{"compound": "Sb2Te2S", "space_group": "#166", "system": "hole transport", "method": "HSE06 with spin–orbit coupling", "maximum power factor per unit relaxation time (PF/τ) at 300 K [×10¹⁰ W/(m K² s)]": 18, "maximum power factor per unit relaxation time (PF/τ) at 600 K [×10¹⁰ W/(m K² s)]": 49, "maximum power factor per unit relaxation time (PF/τ) at 900 K [×10¹⁰ W/(m K² s)]": 80}
{"compound": "cubic pyrochlore calcium pyrotantalate", "system": "conduction electrons", "method": "r2SCAN with spin–orbit coupling", "Seebeck coefficient at 900 K and a carrier concentration of 1e+18 cm⁻³ [μV/K]": -752, "Seebeck coefficient at 900 K and a carrier concentration of 1e+19 cm⁻³ [μV/K]": -554, "Seebeck coefficient at 900 K and a carrier concentration of 1e+20 cm⁻³ [μV/K]": -357, "Seebeck coefficient at 900 K and a carrier concentration of 1e+21 cm⁻³ [μV/K]": -171}
{"compound": "AgNiRuF6", "space_group": "#163", "method": "r2SCAN+U", "average on-site force constant of Ag [N/m]": 57, "average on-site force constant of Ni [N/m]": 219, "average on-site force constant of Ru [N/m]": 529, "average on-site force constant of F [N/m]": 119}
{"compound": "Ba2HOAt", "space_group": "#12", "method": "r2SCAN+rVV10", "max. phonon frequency [cm^-1]": 967, "ωLO,max at Γ [cm^-1]": 952, "phonon band center [cm^-1]": 265, "Debye temperature ΘD based on the mean phonon frequency ⟨ω⟩ [K]": 508, "largest frequency gap in the phonon band structure [cm^-1]": 244, "zero-point energy correction [meV per atom]": 49.3}
{"compound": "brannerite-type MnV2O6", "space_group": "C2/m", "method": "r2SCAN+U and HSE06", "frequency of the highest polar LO mode [cm^-1]": 962}
{"compound": "Cu2MgSnTe4", "space_group": "#121", "method": "r2SCAN and r2SCAN+rVV10", "optical dielectric constant": 11.8, "lattice contribution to the permittivity ε_latt": 1.71, "RI": 3.43, "double refraction": 0.274, "reflectance R (hν < Eg)": 0.301, "αel [Å³ per formula unit]": 44.1}
{"compound": "brannerite-type thorium titanate", "system": "at a temperature of 300 K", "method": "r2SCAN meta-GGA", "cutoff frequency for 50% of the phonon heat transport in 100 nm grains [cm^-1]": 116, "cutoff frequency for 90% of the phonon heat transport in 100 nm grains [cm^-1]": 408}
{"compound": "Sc(NH3)Cl3", "space_group": "P-1", "system": "holes", "method": "r2SCAN with spin–orbit coupling", "Seebeck coefficient at 900 K and a carrier concentration of 1e+18 cm⁻³ [μV/K]": 786, "Seebeck coefficient at 900 K and a carrier concentration of 1e+19 cm⁻³ [μV/K]": 588, "Seebeck coefficient at 900 K and a carrier concentration of 1e+20 cm⁻³ [μV/K]": 390, "Seebeck coefficient at 900 K and a carrier concentration of 1e+21 cm⁻³ [μV/K]": 200}
{"compound": "RbSb(SO4)F2", "space_group": "Pna21", "method": "r2SCAN meta-GGA", "remark": "signs depend on the cell's orientation", "second-order NLO tensor element d32 [pm/V]": -0.59, "second-order NLO tensor element d33 [pm/V]": -0.40, "second-order NLO tensor element d31 [pm/V]": 0.12}
{"compound": "ZnGeTeO6", "space_group": "#149", "method": "r2SCAN meta-GGA", "E_hull [meV per atom]": 9, "cohesive energy [eV per atom]": 4.17, "theoretical density [g cm⁻³]": 6.19, "formation energy per atom including spin-orbit coupling [eV per atom]": -1.425}
{"compound": "Zn3ScGaO6", "space_group": "#160", "method": "r2SCAN meta-GGA", "remark": "signs depend on the cell's orientation", "ionic Pockels tensor component r51^ion [pm/V]": -0.02, "ionic Pockels tensor component r13^ion [pm/V]": -0.02, "ionic Pockels tensor component r33^ion [pm/V]": -0.09, "ionic Pockels tensor component r22^ion [pm/V]": -0.19}
{"compound": "BaGa2B2O7", "space_group": "#63", "method": "r2SCAN meta-GGA", "heat capacity per unit mass at constant volume and 298 K [J/g·K]": 0.479}